Simulation summary

At the r²SCAN+rVV10 level, anti-CdI2-type Ti$_2$O (space group P-3m1, trigonal) shows a formation energy per atom of -2.0 eV/atom.

At the r²SCAN+U level, Fe$_2$Te$_3$O$_9$ (space group P6$_3$/m, hexagonal) shows a formation energy per atom of -1.3 eV/atom.